Calculated properties

orthorhombic BaMgTe$_2$ (No. 62); r2SCAN; magnetization M: 0.00 μB/atom
ScSe3 (P-31m); rev-vdW-DF2; magnetization M: 0.00 μB/atom
orthorhombic YCu$_6$Al$_6$ (No. 71); r2SCAN; magnetization M: 0.00 μB/atom
hexagonal Mo$_3$Fe$_3$SiP$_2$ (No. 189); r2SCAN; magnetization M: 0.00 μB/atom
CuZn32Te32 (R3m); r2SCAN (remark: the magnetic order is undecided); magnetization M: 0.01 μB/atom
trigonal Zr$_5$TaC$_6$ (No. 164); r2SCAN; magnetization M: 0.00 μB/atom
monoclinic NaHoGe$_2$Te$_4$ (No. 6); r2SCAN+rVV10 (remark: 4f moments left out); magnetization M: 0.00 μB/atom
orthorhombic HfVSi$_2$ (No. 55); r2SCAN; magnetization M: 0.07 μB/atom
monoclinic SnSi$_9$ (No. 13); r2SCAN; magnetization M: 0.00 μB/atom
YAuS2 (R-3m); r2SCAN+rVV10; magnetization M: 0.00 μB/atom
orthorhombic BeCr$_2$O$_4$ (No. 62); HSE06; magnetization M: 0.00 μB/atom
hexagonal TiMo$_2$As$_2$S$_2$ (No. 194); r2SCAN; magnetization M: 0.00 μB/atom
monoclinic Ac$_4$Cu$_2$Te$_3$ (No. 12); r2SCAN; magnetization M: 0.00 μB/atom
tetragonal LaCoSb$_2$ (No. 129); r2SCAN; magnetization M: 0.00 μB/atom
tetragonal Ti$_5$Hg$_4$ (No. 129); r2SCAN; magnetization M: 0.00 μB/atom
monoclinic SrHfGeO$_5$ (No. 15); r2SCAN; magnetization M: 0.00 μB/atom
trigonal Lu$_2$O$_2$(CN$_2$) (No. 164); r2SCAN; magnetization M: 0.00 μB/atom
rhombohedral Cs$_2$Au (No. 160); r2SCAN+rVV10 (remark: the magnetic order is undecided); magnetization M: 0.17 μB/atom
Ta15C14 (Immm); r2SCAN; magnetization M: 0.00 μB/atom
orthorhombic Co$_9$Ge$_2$Si (No. 71); r2SCAN; magnetization M: 1.14 μB/atom
orthorhombic Ti$_2$B$_3$ (No. 63); r2SCAN; magnetization M: 0.00 μB/atom
tetragonal Sc$_2$Ru$_2$In (No. 127); r2SCAN; magnetization M: 0.00 μB/atom
tetragonal K$_2$SbOF$_5$ (No. 104); r2SCAN+rVV10; magnetization M: 0.00 μB/atom
orthorhombic Ca$_2$ZnTiO$_5$ (No. 62); r2SCAN+rVV10; magnetization M: 0.00 μB/atom